DFT results

Q: What does r²SCAN+D3 give for XeCl2 (space group Ibam)?
A: The highest Γ-point phonon frequency without LO–TO splitting is 495 1/cm, the Raman shift of the most intense peak is 495 1/cm, the absolute Raman efficiency of the dominant line at wavenumbers greater than 50 cm⁻¹ is 3214.6 10⁻⁹ per cm and steradian, the integrated intensity of the strongest Raman peak relative to the total above 50 cm⁻¹ (LO modes excluded) is 57 % and the total Raman efficiency S_tot for shifts above 50 cm⁻¹ without LO lines is 5621.8 10⁻⁹ per cm and steradian.

Q: What does r²SCAN+rVV10 give for Cu2K2Te5 (space group Cmcm, #63)?
A: The highest Γ-point phonon frequency without LO–TO splitting is 180 1/cm, the wavenumber of the softest optical phonon is 34 1/cm and the frequency ω for in-phase motion of potassium and its periodic copies is 109 1/cm.